Cs2SnCl4 (space group Aea2) / DD-r2SCANH with spin-orbit coupling / Eg^dir − Eg (DD-r2SCANH) 0.06 eV
Na2GeSeCl2 (space group Pmn21) / DD-r2SCANH with spin-orbit coupling / Eg^dir − Eg (DD-r2SCANH) 0.00 eV